Simulation summary

According to DFT (r2SCAN), Ta6VMo [I4/mmm] has a theoretical band gap with spin-orbit coupling of 0.00 eV.
According to DFT (r2SCAN), Cu1 Ru1 Sc6 [I4/mmm] has a plasma frequency of 2.33 eV, a rms Fermi velocity of 2.32 ×10⁵ m/s, a resistivity times mean free path of 24.1 ×10⁻¹⁶ Ω m², a lowest plasma frequency of 1.27 eV, a highest plasma frequency of 2.71 eV and a resistivity times mean free path along best axis of 18.6 ×10⁻¹⁶ Ω m².
According to DFT (r2SCAN), Ba2PdThO6 [Fm-3m] has a mean electron effective mass of 0.58 m_e.
According to DFT (r2SCAN), RbHgF5 [C2/m] has a shear modulus of 8.8 GPa, a Young's modulus of 23.1 GPa, a Poisson ratio of 0.32, a density of 4.98 g/cm³, a hydrostatic bulk modulus of 20.5 GPa and a universal anisotropy index of 0.18.
According to DFT (r2SCAN), Au4 In4 La3 [Immm] has a states at the Fermi level per eV per atom of its element (La 5d) of 1.11, a states at the Fermi level per eV per atom of its element (La 4f) of 0.13, a states at the Fermi level per eV per atom of its element (Au 5d) of 0.070, a states at the Fermi level per eV per atom of its element (In 5s) of 0.041 and a states at the Fermi level per eV per atom of its element (In 5p) of 0.46.
At the DFT (r2SCAN) level, Ba3Rh4In2 [C2/m] shows a bulk modulus of 60 GPa.
At the DFT (r2SCAN) level, LaAg4In8 [I4/mmm] shows a colour CIELAB (L*) of 88, a colour CIELAB (a*) of 0.00, a colour CIELAB (b*) of 1 and a colour CIELAB (C*) of 1.
At the DFT (r2SCAN) level, Au1 Sc2 Y1 [Immm] shows a field gradient Vzz (Y) of -3.91 ×10²¹ V/m², a field gradient's asymmetry (Y) of 0.92, a field gradient Vzz (Sc) of 3.47 ×10²¹ V/m², a field gradient's asymmetry (Sc) of 0.41, a quadrupole coupling size (Sc) of 18.4 MHz and a highest NQR line (Sc) of 3.88 MHz.
According to r2SCAN+U+rVV10, Br2 Mn2 O5 Ti2 [I4/mmm] has a distance to the next valence band of its spin of 0.00 eV.
According to DFT (r2SCAN), Pt3 Rh1 Sr2 [R-3m] has a shear modulus of 60.4 GPa, a Young's modulus of 157 GPa, a Poisson ratio of 0.30, a density of 12.2 g/cm³, a hydrostatic bulk modulus of 130 GPa and a universal anisotropy index of 0.15.
According to DFT (r2SCAN), Au1 In3 O6 [P-1] has a bulk modulus of 171 GPa.
At the DFT (r2SCAN) level, B1 Ga2 Mg3 Rh3 [P-62m] shows an electrons per atom (filled shells, B 2p) of 2.6 and a band centre from the Fermi level (filled shells, B 2p) of -4.19 eV.